First-principles data

the homogeneous gas-phase protolytic reaction between SiH2I2 and PH3 producing PH2SiH2I and HI was studied in CCSD(T)//ωB97X-D3(BJ) (remark: the same calculation in ωB97M-V missed its lab check on activation energies; its basis overbinds saddles with such heavy atoms, so the barrier is probably too low), where its activation enthalpy at 298 K relative to the separated reactants on the singlet surface equals 112.5 kJ/mol.

Within optB88-vdW//rev-vdW-DF2, the decomposition of surface-bound HCHO to surface-bound CH2 and O on Ir(111) with 7.8 coadsorbed Cl atoms per nm² (surface cell area 1.03 nm²) (remark: the same calculation in rev-vdW-DF2 missed its lab check on clean surfaces' barriers; the barrier may be too high, as the path starts above the reactants' lowest state; the search may have missed a lower arrangement of the layer; a lower path, on which other bonds change too, may exist) is found to have a transition-state energy relative to the gas-phase reactant of 1.82 eV and a transition-state energy relative to that on the clean surface, both referenced to the gas phase of 1.90 eV.

Adsorbed atomic Br on clean C54-TiSi2(001) (adsorbed at an areal density of 0.64/nm²) was studied in r²SCAN on r²SCAN+rVV10 geometries (remark: the thin slab distorts; the surface is metastable, as it has a lower form; includes a rearrangement of the slab; a bond of the surface opens), where its Φ (with adsorbate) equals 4.30 eV.

Within transition-state theory on RPBE with r²SCAN+rVV10's prefactor, an isolated Mn adatom on Au(111) under 1.5% biaxial compressive strain (remark: not checked against measurements; the prefactor is assumed, and may be tenfold off) is found to have a per-path rate constant for adatom exchange with a surface atom at 25 °C of 1.7e+07 s⁻¹, a per-path rate constant for adatom exchange with a surface atom at 100 °C of 1.8e+08 s⁻¹, a per-path rate constant for adatom exchange with a surface atom at 250 °C of 2.7e+09 s⁻¹ and a per-path rate constant for adatom exchange with a surface atom at 400 °C of 1.2e+10 s⁻¹.

Within binary-encounter-Bethe (BEB) theory on G0W0 levels//ωB97X-D3(BJ), gaseous SiMe2Cl (name: chlorodimethylsilicon) (remark: this method missed its lab check) is found to have a peak total electron-impact ionisation cross-section of 13.4 Å².

the wet-etch step in which H3PO4 in water breaks the In-O bond of the In2O3 cluster model In(OH)2(H2O)-OIn(OH)2(H2O) (with 3 extra explicit water molecules and 1 M etchant, route where the new group first attaches to the metal) was studied in ωB97M-V/C-PCM//B3LYP-D4 (remark: this method missed its lab check; includes the metal's uptake of water; the metal may hold too few waters; forms with a further bridge, which can be much lower, were left out), where its Gibbs energy change ΔG for forming the prereaction complex from the separated reactants at 25 °C equals -103.5 kJ/mol, its relative Gibbs energy of TS1 (In-O formation, 25 °C, separated reactants taken as zero) equals -96.6 kJ/mol, its ΔG for forming the first intermediate, with the bond unbroken and a new non-water ligand on the metal, from the separate reactants at 25 °C equals -142.1 kJ/mol, its Gibbs free energy ΔG at 25 °C of the second transition state, in which the In–O bond forms and hydrogen is transferred, referenced to infinitely separated reactants equals -108.7 kJ/mol, its ΔG(separated reactants → Int2) at 25 °C, with the bond still intact and a new ligand other than water on the metal equals -128.1 kJ/mol and its Gibbs free energy change from the isolated reactants to transition state 3 (indium–oxygen bond scission) at 25 °C equals -102.3 kJ/mol.

Rh_{Y} in rhombohedral yttrium oxyfluoride was studied in r²SCAN with HSE06 band edges (remark: less sure for a partly filled d or f shell; an unsure finite-size correction; the carriers may be the host's own; a charge may not be stable; the host's gap may be too narrow), where its E(3-/4-) - E_VBM equals 5.96 eV and its E_CBM - E(3-/4-) equals 0.68 eV.

Within r²SCAN+rVV10 on rescaled r²SCAN geometries, O bound to the C vacancy in VC (vanadium monocarbide) in Fm-3m, cubic (O in 6-fold V coordination) (remark: not checked against measurements; run without spin, though r2SCAN would give the crystal moments) is found to have a binding energy Eb between the vacancy and the O interstitial (zero-point vibrations omitted, positive if binding is favourable) of 3.21 eV and a trapping energy of interstitial oxygen at the vacancy (positive if trapping is favourable, including r2SCAN zero-point energy) of 3.21 eV.